DFT results

1. initially bare Si(100), with buckled dimers (p(2×2)), then modified (added Cl: 1.7 per nm²), recoil ejection of SiCl from the surface, kick along the outward normal to the group SiCl as a whole, which has 3 Si-Si bonds to the surface and whose Si lies 1.93 Å below the highest atom, 1.18 nm² cell at 0 K, one trajectory after a recoil of 9.227 eV: r2SCAN molecular dynamics largest substrate-atom displacement u_max at the instant the emitted SiCl gets clear 1.30 Å